elemental rhodium (P63/mmc, No. 194), -2% biaxial strain in the (0001) plane / optB88-vdW (remark: doubtful) / avg. Fermi velocity v_F 4.489 10⁵ m/s
Sr2LaCu intermetallic (P4mm, No. 99) / mBEEF (remark: doubtful) / avg. Fermi velocity v_F 2.199 10⁵ m/s
titanium(IV) carbide (P-6m2, No. 187) / SCAN (remark: doubtful) / avg. Fermi velocity v_F 2.479 10⁵ m/s
TiIn intermetallic (P21/m, No. 11) / HSE06 hybrid DFT (remark: doubtful) / avg. Fermi velocity v_F 3.554 10⁵ m/s
Al3Y intermetallic (Pm-3m, No. 221), on the lattice of Mg3Y / r2SCAN meta-GGA (remark: doubtful) / avg. Fermi velocity v_F 5.823 10⁵ m/s
MgLaAuGa intermetallic (F-43m, No. 216) / SCAN / avg. Fermi velocity v_F 7.399 10⁵ m/s
face-centered cubic zinc metal / DFT-LDA (remark: doubtful) / avg. Fermi velocity v_F 13.61 10⁵ m/s / ΔE vs. HCP 38.98 meV atom⁻¹
TiTaWGa intermetallic (F-43m, No. 216), on the lattice of TiTaWAl / DFT-LDA (remark: doubtful) / avg. Fermi velocity v_F 2.180 10⁵ m/s
HfZr2Pd intermetallic (P4/mmm, No. 123) / HISS (remark: doubtful) / avg. Fermi velocity v_F 3.266 10⁵ m/s
ordered Ba0.75Sr0.25 (P4/mmm, No. 123) / HSE06 hybrid DFT / avg. Fermi velocity v_F 2.807 10⁵ m/s
Ir3Au intermetallic (Cmmm, No. 65), on the lattice of Pt3Au / TM (remark: doubtful) / avg. Fermi velocity v_F 3.211 10⁵ m/s
MgCuInSn intermetallic (P3m1, No. 156) / HSE06 hybrid DFT (remark: doubtful) / avg. Fermi velocity v_F 10.44 10⁵ m/s